{"compound": "Zr-Rh-Ga compound Zr3Rh2Ga4", "space_group": "P-6, no. 174", "system": "at a pressure of 4 GPa", "method": "r2SCAN meta-GGA", "density of states within about 0.2 eV of the Fermi energy [states/eV per atom]": 0.342}
{"compound": "ordered Sn0.5Ge0.5", "space_group": "C2/m, no. 12", "system": "biaxial ε∥ = -2.4%, (010) plane", "method": "revTPSS", "density of states within about 0.2 eV of the Fermi energy [states/eV per atom]": 0.402, "energy relative to the unstrained structure [meV/atom]": 13.22, "average in-plane normal stress (+ tensile, − compressive) [GPa]": -4.451}
{"compound": "niobium molybdenum oxide (NbMoO5)", "space_group": "Amm2, no. 38", "system": "at a pressure of 2 GPa", "method": "DFT (PBEsol)", "density of states within about 0.2 eV of the Fermi energy [states/eV per atom]": 0.288, "electron spin polarization in an energy window around EF [%]": 19.66, "highest spin magnetic moment among all atomic sites [μ_B]": 0.439}
{"compound": "Ir-Ni-Cu-Pd compound IrNi5CuPd", "space_group": "Immm, no. 71", "method": "SOGGA", "density of states within about 0.2 eV of the Fermi energy [states/eV per atom]": 1.499, "electron spin polarization in an energy window around EF [%]": -36.57, "highest spin magnetic moment among all atomic sites [μ_B]": 0.442}
{"compound": "ordered HgSe0.5Te0.5", "space_group": "Pmmn, no. 59", "method": "r2SCAN meta-GGA", "density of states within about 0.2 eV of the Fermi energy [states/eV per atom]": 0.520}
{"compound": "gold aluminum selenide (AuAlSe2)", "space_group": "R3m, no. 160", "method": "DFT (PBEsol)", "density of states within about 0.2 eV of the Fermi energy [states/eV per atom]": 0.177, "mean carrier speed at the Fermi energy [10⁵ m/s]": 3.509}
{"compound": "WGa8", "space_group": "I4/mmm", "method": "HSEsol", "density of states within about 0.2 eV of the Fermi energy [states/eV per atom]": 0.392}
{"compound": "CCr2Sc2Si2", "space_group": "C2/m, no. 12", "system": "at a pressure of 4 GPa", "method": "DFT-LDA", "density of states within about 0.2 eV of the Fermi energy [states/eV per atom]": 0.389}